r²SCAN+U gives Ti$_7$W$_6$O$_{30}$ in P1 a volume per atom of 12.3 A^3/atom.
r²SCAN+U predicts that Tl$_2$InPuCl$_6$ in P2$_1$/c has a volume per atom of 32.7 A^3/atom.
DFT-r2SCAN gives Ra$_2$NiCoS$_4$ in P4mm a volume per atom of 24.1 A^3/atom.
DFT-r2SCAN predicts that Y$_2$AgAu$_6$ in C2/m has a volume per atom of 20.1 A^3/atom.
DFT-r2SCAN gives Y$_2$Pt$_8$P in Amm2 a volume per atom of 17.9 A^3/atom.
DFT-r2SCAN gives Hg$_3$O$_2$F$_2$ in P2$_1$/c a volume per atom of 16.2 A^3/atom.
r²SCAN+rVV10 gives Tl$_4$OsO$_5$ in I4 a volume per atom of 18.8 A^3/atom.
DFT-r2SCAN predicts that TiRh$_2$Pt in P4/mmm has a volume per atom of 14.2 A^3/atom.
DFT-r2SCAN gives Sc5Pd4Cu in P4/mmm a volume per atom of 17.7 A^3/atom.
DFT-r2SCAN gives Sc$_4$Sb$_2$N in I4/mmm a volume per atom of 20.1 A^3/atom.
DFT-r2SCAN gives Hf$_2$TiNi$_2$Pd$_2$As$_4$ in Pm a volume per atom of 16.4 A^3/atom.
r²SCAN+rVV10 gives C14H12O3 in P-1 a volume per atom of 9.2 A^3/atom.